Computed values

Q: What does PBEsol give for SrMg2AsP (space group P-3m1) (superlattice with 2/2 periodicity)?
A: The electron effective mass m* is 0.38 m_0.

Q: What does TASK give for BaSrS2O8 (space group P-3m1)?
A: The electron effective mass m* is 0.71 m_0.

Q: What does LMBJ give for lithium aluminum disulfide (LiAlS2) (space group P3m1)?
A: The electron effective mass m* is 0.61 m_0.

Q: What does r2SCAN give for CdAlSbSe (space group R3m)?
A: The electron effective mass m* is 0.12 m_0.

Task: estimate the r2SCAN+D3(BJ) result for BaSrZrPdO6 (space group F-43m) (remark: doubtful).
Answer: electron effective mass m* 0.38 m_0

Q: What does HISS give for Al7P2As5 (space group R3m)?
A: The electron effective mass m* is 0.31 m_0.

Task: estimate the TPSS result for CsYLuF7 (space group Amm2).
Answer: electron effective mass m* 0.52 m_0

Task: estimate the rSCAN result for Zr2Sn2PtS10 (space group P-3m1).
Answer: electron effective mass m* 0.68 m_0

Q: What does rVV10 give for Sc6YBiO12 (space group R-3)?
A: The electron effective mass m* is 3.68 m_0.

Task: estimate the r2SCAN+rVV10 result for Ca2Si3GeO10 (space group P-1).
Answer: electron effective mass m* 0.49 m_0

Task: estimate the r2SCAN result for CdLuAsS (space group R3m).
Answer: electron effective mass m* 0.22 m_0

Q: What does LDA give for GaAl2As3 (space group C222_1)?
A: The electron effective mass m* is 0.08 m_0.